Calculated properties

ordered Ta0.375Nb0.625 (Im-3m) was studied in HSE06, where its E_form equals 0.00 eV/atom.

Within HSE06, RbCu2I3 (Pnma) is found to have a lattice parameter along the a axis of 14.38 angstrom, a unit-cell parameter b of 5.506 angstrom, a c-axis length of 10.98 angstrom, a ρ_calc of 4.532 g/cc, a mean nearest-neighbour distance of 2.827 angstrom and a shortest nearest-neighbor distance of 2.625 angstrom.